Calculated properties

| Compound | Space group | System | measured | Theory | Remark | Result |
|---|---|---|---|---|---|---|
| Ta3W4C3 | I4/mmm | (001) surface, slab: large | - | BEEF-vdW, on RPBE's structures | - | ΔE_ads of H* (DFT, BEEF-vdW) -0.26 eV |
| BaCu | P63/mmc | - | - | rev-vdW-DF2 | - | magnetization M 0.00 μB/atom |
| MgBe10C4N2 | P-4m2 | - | - | DFT-r2SCAN | - | cell volume per atom 7.3 Å³/atom |
| half-Heusler TiIrSb | - | interstitial H atom | - | r²SCAN+rVV10, against HSE06's band edges | - | donor ionization energy 0.41 eV; acceptor level above the VBM 1.29 eV; deepest defect level measured from the nearest band edge 0.41 eV; formation energy of H_i⁺ at the VBM 0.84 eV |
| TlNi15CrSi7O32 | Cm | - | - | r²SCAN+U | - | bulk modulus K 211 GPa |
| Ta4ReN3 | Amm2 | - | - | DFT-r2SCAN | - | formation energy -0.99 eV/atom |
| RbZn2GaSe3S | C2/c | - | - | DFT-HSE06 | - | theoretical Eg (direct) 2.59 eV |
| V2Sb | I4/mmm | elements: metals | - | DFT-r2SCAN | - | ΔE for the lowest-energy site swap of two unlike atoms 3.60 eV |
| YNi4B(10-10) | P6/mmm | spin-paired calculation | - | DFT-r2SCAN | - | surface formation energy 2.18 J m-2 |
| dineodymium triselenide | Pnma | - | Nd2Se3 (I-43d): band gap = 1.6 eV | DFT-HSE06 | 4f levels left out | theoretical Eg 0.93 eV |
| LiZnSi | P-6m2 | - | - | DFT-r2SCAN | - | modulus of rigidity (G) 47 GPa; modulus of elasticity 113 GPa |
| Ag2BeSiO4 | Pc | - | - | DFT-r2SCAN | - | modulus of rigidity (G) 44 GPa; modulus of elasticity 118 GPa |
| LaBi5Se4S4 | R-3m | - | - | r²SCAN+rVV10 | - | theoretical Eg 0.00 eV |
| SrHf20Se12 | R-3m | - | - | DFT-r2SCAN | - | surface energy for the energetically favored orientation and termination 0.61 J m-2; Φ (lowest-energy face, lowest-energy termination) 3.02 eV |
| Hf2WSi2(1 1 1) | P4/mbm | - | - | DFT-r2SCAN | - | workfunction 4.32 eV |
| Ta4PtZn2(0001) | P6/mmm | - | - | DFT-r2SCAN | - | surface formation energy 2.41 J m-2 |